Calculated properties

Crystal; Functional; Remark; 0 K thermochemical threshold energy [eV]
the gas-phase dissociative ionization e⁻ + Ta(OMe)4 → Ta(OMe)3 + OCH3⁺ (rearranged) + 2 e⁻; B2GP-PLYP-D3(BJ)//ωB97X-D3(BJ); not checked against measurements; 11.01